Simulation summary

| Formula | Space group | Case | Theory | Remark | Formation energy [eV] |
|---|---|---|---|---|---|
| V2W | Fd-3m | neutral vanadium on the W site, tungsten-rich, 24 atoms/cell | MACE-MPA-0 (machine-learned potential) | - | 0.85 |
| Au14AgAl | P4/mmm | neutral Al on the Au site (site 3 of 5), 32-atom host supercell, chemical potentials taken from the elemental phases | vdW-DF2 | doubtful: it includes the strain energy of another functional's geometry | -1.11 |
| LaScNi10 | Pmmm | neutral vacant Ni site (site 1 of 5), 24-atom host supercell, chemical potentials taken from the elemental phases | WC | doubtful: it includes the strain energy of another functional's geometry | 2.06 |
| HgZnSeTe | P3m1 | neutral Hg on the Zn site (next to 4 Te), 32-atom host supercell, chemical potentials taken from the elemental phases | mBEEF | doubtful: it includes the strain energy of another functional's geometry | 0.64 |
| VMo2NbS8 | Cm | neutral Mo vacancy (site 2 of 2), 24-atom cell, from the pure elements | PET-OMat-S (machine-learned potential) | doubtful: it includes the strain energy of another functional's geometry | 5.13 |
| Ni6AlTe2 | Cm | neutral interstitial Al, 36-atom host supercell, chemical potentials taken from the elemental phases | DFT (PBEsol) | doubtful: a label or description may not fit the structure that was computed | 0.21 |
| K8Na3Tl13 | R-3m | neutral interstitial K, 24-atom host supercell, chemical potentials taken from the elemental phases | PET-OMAD-S (machine-learned potential) | - | 0.92 |
| Sr3CaAl8 | Cm | neutral vacant Al site (site 1 of 4), 36-atom host supercell, chemical potentials taken from the elemental phases | rev-vdW-DF2 | doubtful: it includes the strain energy of another functional's geometry | 1.39 |
| HfZrFe4 | F-43m | neutral vacant Hf site, 24-atom host supercell, chemical potentials taken from the elemental phases | r2SCAN-L | doubtful: it includes the strain energy of another functional's geometry | 3.07 |
| Li2MnI5 | Cm | neutral I vacancy (site 1 of 4), 32-atom cell, from the pure elements | r2SCAN+rVV10 | doubtful: it includes the strain energy of another functional's geometry | 1.00 |
| TaNb2P3 | Cm | neutral interstitial P, 48-atom host supercell, chemical potentials taken from the elemental phases | N12 | doubtful: it includes the strain energy of another functional's geometry | 2.13 |
| Ba2CuPoO6 | Fm-3m | neutral vacant Po site, 40-atom host supercell, chemical potentials taken from the elemental phases | DFT (PBEsol) | doubtful | 7.21 |
| Ba2FeTaO6 | P4/mmm | neutral Fe on the Ba site, 30-atom host supercell, chemical potentials taken from the elemental phases | r2SCAN meta-GGA | not the ground state | 5.28 |
| In2Ga2AsSb3 | Amm2 | neutral As on the Sb site (site 1 of 2), 32-atom host supercell, chemical potentials taken from the elemental phases | r2SCAN+SOC | doubtful: it includes the strain energy of another functional's geometry | -0.31 |
| CsCu4Se3 | P4/mmm | neutral vacant Se site (4-fold site), 32-atom host supercell, chemical potentials taken from the elemental phases | PET-OMAD-S (machine-learned potential) | - | 2.40 |
| HfTiFe2Ir2Ga2 | P-4m2 | neutral Hf on the Fe site, 32-atom host supercell, chemical potentials taken from the elemental phases | MACE-MPA-0 (machine-learned potential) | - | 0.80 |